{"compound": "ordered In₀.₇₅Ga₀.₂₅As₀.₂₅Sb₀.₇₅", "space_group": "Cm", "method": "PET-OMat-S (machine-learned potential)", "remark": "without LO-TO splitting", "highest zone-center phonon [cm-1]": 219}
{"compound": "Fe₃Zn₄", "space_group": "C2/m", "method": "MACE-MPA-0 (machine-learned potential)", "remark": "doubtful: it relaxed to a cell whose proportions differ from the given one's by over 8%; without LO-TO splitting", "highest zone-center phonon [cm-1]": 214}
{"compound": "ordered MoAs₀.₅P₀.₅", "space_group": "P6̄m2", "method": "MACE-MPA-0 (machine-learned potential)", "remark": "without LO-TO splitting", "highest zone-center phonon [cm-1]": 275}
{"compound": "Sr2AsF", "space_group": "P4/mmm", "system": "-2% biaxial strain in the (001) plane", "method": "LDA", "remark": "without LO-TO splitting", "highest zone-center phonon [cm-1]": 302}